Calculated properties

Zn2SnO4 (P4122) with 12.5% of the Zn sites occupied by Ti (3.1×10²¹ cm⁻³), dopants: neutral and periodic, site neighbors: 6 O, lattice: undoped r2SCAN, SOC: off by HSE06 on r²SCAN geometries (remark: not checked against measurements; the valence band edge is ill-defined) → calculated mean energy of the majority-spin Ti d level in the gap above the valence band edge 2.41 eV, calculated minimum energy of the spin-majority Ti d level in the band gap, measured from the valence band maximum 2.25 eV, calculated top of the spin-majority Ti d states within the gap relative to the valence band maximum 2.51 eV, filling of the majority-spin Ti d level in the gap 100 %, Ti contribution to the Ti d level within the band gap, majority-spin channel 86 %